With r2SCAN+rVV10, we obtain for tetragonal HfO<sub>2</sub>:Ce (P42/nmc, Ce at 6.25% of cations) (clamped to the polar phase's (001) plane at -2% biaxial strain, in its own lowest orientation, one quasi-random Hf30Ce2O64 cell) a mean Bader net atomic charge on cerium of 2.42 e, a mean Bader net atomic charge on hafnium of 2.74 e and a mean Bader net atomic charge on oxygen of -1.36 e.